Formula & Space group & System & Functional & Remark & CBM effective mass [mₑ] & measured \\
\hline
Mg2Cd2Se3Te & C2 & - & GGA-PBEsol & - & 0.13 & - \\
Cs2ZnSi & Cmcm & - & HSEsol+SOC & - & 0.49 & - \\
Rb4RuO4 & C2/m & - & r²SCAN & doubtful & 4.11 & - \\
Al4AsSb3 & Pc & - & r²SCAN & doubtful & 0.19 & - \\
MgVO3 & Cmcm & +2.4% biaxial strain in the (100) plane & HSE & - & 2.03 & - \\
AgY3As2Te2 & P-4m2 & - & r²SCAN & - & 1.06 & - \\
C7H8N4S & P21 & at 2 GPa & r²SCAN+D3(BJ) & - & 5.52 & - \\
GaAl7P2As6 & Pm & +2% biaxial strain in the (100) plane, other dimensions held & DFT-LDA & - & 0.14 & - \\
MgBeZn4S6 & Cm & +1% uniaxial strain along [100] & r²SCAN & - & 0.25 & - \\
cotunnite HfO2 & Pnma & - & GLLB-SC & - & 0.89 & - \\
TlS & I4/mcm & on the lattice of TlSe & GGA-PBEsol & - & 0.30 & unstrained TlS (tetragonal, I4/mcm): electron mass = 0.07 m_e \\
CH7P7O4 & Pc & +2% biaxial strain in the (100) plane, other dimensions held & rVV10 & - & 2.59 & - \\
double perovskite Sr2AlNbO6 & - & +3% biaxial strain in the (001) plane & AM05 & - & 0.91 & - \\
Mg2Zn4Se4TeS & Cm & - & M06-SX & - & 0.16 & - \\
C3H12GaN & R3m & at 4 GPa & r²SCAN+D4 & doubtful & 1.67 & - \\
SiO2 & Cc & +0.75% biaxial strain in the (001) plane & GGA-PBEsol & - & 0.56 & SiO2 (amorphous): electron mass = 0.5 m_e (film, tunnelling effective mass, thermally grown thin oxide, Fowler-Nordheim tunnelling) \\